r2SCAN on r2SCAN+rVV10 geometries run on bare Ir(111), surface Ir atom (bonded to H and 9 Ir, and to Si of the adsorbate; 0.2 Å above the adsorbate-free surface's top heavy atom) beside reacted SiH2(NHtBu)2 (split into C8H20N2Si (on Ir) and 2 × H (on Ir)), coverage 0.63 per nm² (remark: other products may be lower) finished: ground-state QTAIM charge of Ir = -0.50 e, Ir Bader charge (core-hole state, incl. hole charge) = -0.59 e